Simulation summary

B2 Mg2 Rh5 Ti1 in P4/mbm by r²SCAN → Drude plasma frequency in the a direction 2.9 eV, ħω_p,c 4.5 eV